With r²SCAN, we obtain for the Σ19 (116)[1-10] symmetric tilt grain boundary in diamond-cubic Si (remark: from thin grains and few k-points, so it can be tenths of an eV off; a lower structure may exist; may depend on the cell's size) a highest occupied state energy referenced to the bulk valence-band maximum of -0.09 eV and a lowest unoccupied level with respect to the bulk conduction band bottom of -0.05 eV.
With r²SCAN, we obtain for the Σ3 (111)[1-10] symmetric tilt grain boundary in diamond-cubic C (remark: from thin grains and few k-points, so it can be tenths of an eV off) a highest occupied state energy referenced to the bulk valence-band maximum of 0.05 eV and a lowest unoccupied level with respect to the bulk conduction band bottom of 0.25 eV.
Calculations on the Σ33 (225)[1-10] symmetric tilt grain boundary in rock-salt MgO with r²SCAN (remark: from thin grains and few k-points, so it can be tenths of an eV off; the two grains' band edges are offset, which narrows the gap) yield a highest occupied state energy referenced to the bulk valence-band maximum of 0.55 eV and a lowest unoccupied level with respect to the bulk conduction band bottom of -1.68 eV.